First-principles data

* K2TiO3 [Cmcm], Nb on Ti's site: r2SCAN with HSE06 band edges (remark: further charges may be stable) spectral width of the emission at T = 300 K (h⁺ capture, initial q = 0) 0.68 eV
* SrLaInO4 [Pca21], Mg on La's site: r2SCAN with HSE06 band edges emission FWHM at 300 K for electron capture in charge state 0 0.68 eV
* V<sub>2</sub>O<sub>3</sub>(SeO<sub>4</sub>)<sub>2</sub> [#15], Nb dopant on a vanadium site: r2SCAN with HSE06 band edges (remark: further charges may be stable) emission FWHM at 300 K for electron capture in charge state +3 0.74 eV
* ScAl7N8 [Cm], N on Al's site, site 2a at 0.51 0 0.01: r2SCAN with HSE06 band edges spectral width of the emission at T = 300 K (h⁺ capture, initial q = -1) 0.65 eV
* BaB2Se4 [Cc], K on Ba's site: r2SCAN+rVV10 with HSE06 band edges (remark: further charges may be stable) emission FWHM at 300 K for electron capture in charge state 0 0.44 eV
* Bi7Ta3O18 [P1], F on O's site, site 1a at 0.32 0.47 0.93: r2SCAN with HSE06 band edges spectral width of the emission at T = 300 K (h⁺ capture, initial q = 0) 0.65 eV
* Sr<sub>3</sub>Ga<sub>2</sub>P<sub>4</sub> [#15], Ga-on-Sr antisite, 8f site, fractional coordinates 0.12, 0.37, 0.54: r2SCAN with HSE06 band edges (remark: further charges may be stable) emission FWHM at 300 K for electron capture in charge state +1 0.44 eV
* Lu3B5O12 [Pmna], Zr on Lu's site, site 4e at 0.13 0 0: r2SCAN with HSE06 band edges spectral width of the emission at T = 300 K (h⁺ capture, initial q = 0) 0.71 eV